Computed values

DFT (r2SCAN) run on Mg substituting for Si at the coincidence interface of Si-terminated CoSi2(111) with β-Si3N4(0001), substituting on the most compressed Si site, one solute atom per 0.49 nm², matched at 4:1 surface cells, rotated by 0°, Si3N4 strained by -1.2% and -1.2% (remark: not checked against measurements; an idealized interface, with no sites tried inside the Si3N4; depends on the coverage, as the cell is narrow) finished: ΔE_seg from a substitutional site in bulk CoSi2 (negative = attractive) = -0.03 eV
DFT (r2SCAN) run on Cu substituting for Co at the coincidence interface of Si-terminated CoSi2(111) with N-terminated wurtzite AlN(000-1), one solute atom per 1.10 nm², matched at 9:13 surface cells, rotated by 13.9°, AlN strained by 0.7% and 0.7% (remark: not checked against measurements; an idealized interface, with no sites tried inside the AlN) finished: minimum segregation energy over all sites, relative to a substitutional site in bulk CoSi2 (negative if bound) = -0.63 eV